Calculated properties

tetragonal CoNiSi4 in P4/mmm, +1.5% biaxial strain in the (001) plane by DFT-PBE -> density of states N(E) averaged over approximately EF ± 0.2 eV 0.195 states/eV per atom, strain energy 3.318 meV/atom, mean biaxial stress (tension positive) 2.968 GPa
tetragonal Cd4ZnO5 in I4/mmm by DFT-r2SCAN (remark: doubtful) -> density of states N(E) averaged over approximately EF ± 0.2 eV 0.021 states/eV per atom
GaSbP2 in P-4m2 by DFT-PBE -> density of states N(E) averaged over approximately EF ± 0.2 eV 0.451 states/eV per atom
orthorhombic TiTaAl6 in Cmmm by DFT-PBEsol -> density of states N(E) averaged over approximately EF ± 0.2 eV 0.293 states/eV per atom
tetragonal La2ScRuO6 in P4/mmm by DFT-PBEsol -> density of states N(E) averaged over approximately EF ± 0.2 eV 0.336 states/eV per atom
orthorhombic Ag3Bi3AuSb in Pmm2 by DFT-PBEsol -> density of states N(E) averaged over approximately EF ± 0.2 eV 0.353 states/eV per atom
chromium antimony trisulfide (CrSbS3), 2D form, +1.2% biaxial strain in its plane by DFT (LDA) -> density of states N(E) averaged over approximately EF ± 0.2 eV 0.522 states/eV per atom, spin polarization around the Fermi energy 72.79 %, largest on-site spin moment 2.436 μ_B
hexagonal VCoSi in P-62m by DFT (LDA) -> density of states N(E) averaged over approximately EF ± 0.2 eV 1.137 states/eV per atom
orthorhombic CoCuGeSi in Pmc2_1 by optB88-vdW -> density of states N(E) averaged over approximately EF ± 0.2 eV 0.318 states/eV per atom
hexagonal manganese diboride (MnB2) in P6/mmm, -1.2% biaxial strain in the (11-20) plane by AM05 (remark: not the ground state) -> density of states N(E) averaged over approximately EF ± 0.2 eV 0.337 states/eV per atom, avg. Fermi velocity vF 4.654 10⁵ m/s, spin polarization around the Fermi energy -4.50 %, largest on-site spin moment 1.673 μ_B; vs experiment: unstrained MnB2 (P6/mmm): ordered moment = 2.6 μB (for Mn, 77 K)
trigonal Ni2Al in P-3m1, +4.5% uniaxial strain along [11-20], other dimensions held by DFT-PBEsol -> density of states N(E) averaged over approximately EF ± 0.2 eV 0.618 states/eV per atom, strain energy 21.22 meV/atom, uniaxial stress (tension positive) 12.98 GPa
Li2NbBiSe6 in R-3 by DFT-PBEsol -> density of states N(E) averaged over approximately EF ± 0.2 eV 0.639 states/eV per atom
half-Heusler NbCoSb, +2.4% biaxial strain in the (001) plane, other dimensions held by DFT (LDA) (remark: doubtful: the average over energy may be far from the value at the Fermi level itself, and can even change the other way) -> density of states N(E) averaged over approximately EF ± 0.2 eV 1.595 states/eV per atom
NiPd2Zn in P4/mmm by revPBE -> density of states N(E) averaged over approximately EF ± 0.2 eV 0.830 states/eV per atom, avg. Fermi velocity vF 2.652 10⁵ m/s, spin polarization around the Fermi energy -60.82 %
WReS4, sheet by DFT-PBEsol -> density of states N(E) averaged over approximately EF ± 0.2 eV 0.483 states/eV per atom
trigonal NbMoN2 in P-3m1, -2% uniaxial strain along [0001] by PW91 -> density of states N(E) averaged over approximately EF ± 0.2 eV 0.381 states/eV per atom